| compound | symmetry | method | result |
|---|---|---|---|
| TiNbAuGa | Pmmm | r2SCAN | interband contribution to ε2 at 3 eV 13; interband contribution to ε2 at 5 eV 11 |
| LaRh₂IrAl₄ | R3̄m | r2SCAN | modulus of elasticity in shear 69.6 GPa; Young's modulus 175 GPa; Poisson's ratio ν 0.25; density ρ 7.64 g/cc; bulk modulus under hydrostatic loading 115 GPa; AU 0.56 |